Task: estimate the DFT (r2SCAN) result for Mo3W5 (P4/mmm, No. 123).
Answer: G 150 GPa, E 386 GPa, transverse contraction ratio 0.29, volumetric mass density 15.9 g/cm3, inverse volume compressibility 303 GPa and universal elastic anisotropy index 0.08

Q: What does DFT (r2SCAN) give for B2 RhMn?
A: The G is 64.3 GPa, the E is 172 GPa, the transverse contraction ratio is 0.34, the volumetric mass density is 9.38 g/cm3, the inverse volume compressibility is 174 GPa and the universal elastic anisotropy index is 2.9.

Task: estimate the r2SCAN+rVV10 result for Ba9La2S12 (C2/m).
Answer: G 24.6 GPa, E 62.6 GPa, transverse contraction ratio 0.27, volumetric mass density 4.23 g/cm3, inverse volume compressibility 45.7 GPa and universal elastic anisotropy index 0.80

Task: estimate the DFT (r2SCAN) result for Ga5CuCo6 (Immm, No. 71).
Answer: G 88.8 GPa, E 225 GPa, transverse contraction ratio 0.26, volumetric mass density 9.11 g/cm3, inverse volume compressibility 159 GPa and universal elastic anisotropy index 1.1

Task: estimate the DFT (r2SCAN) result for PtRh5Ni2 (I4/mmm, No. 139).
Answer: G 129 GPa, E 331 GPa, transverse contraction ratio 0.28, volumetric mass density 12.9 g/cm3, inverse volume compressibility 254 GPa and universal elastic anisotropy index 0.40

Q: What does DFT (r2SCAN) give for Co2Fe5 (C2/m, No. 12)?
A: The G is 98.9 GPa, the E is 253 GPa, the transverse contraction ratio is 0.28, the volumetric mass density is 8.21 g/cm3, the inverse volume compressibility is 191 GPa and the universal elastic anisotropy index is 0.58.

Task: estimate the r2SCAN+rVV10 result for MoTa2Se6 (C2/m, No. 12).
Answer: G 24.2 GPa, E 60.9 GPa, transverse contraction ratio 0.26, volumetric mass density 7.79 g/cm3, inverse volume compressibility 36.1 GPa and universal elastic anisotropy index 4.7

Task: estimate the DFT (r2SCAN) result for Cu2Pt (I41/amd, No. 141).
Answer: G 60.8 GPa, E 165 GPa, transverse contraction ratio 0.36, volumetric mass density 13.9 g/cm3, inverse volume compressibility 198 GPa and universal elastic anisotropy index 1.9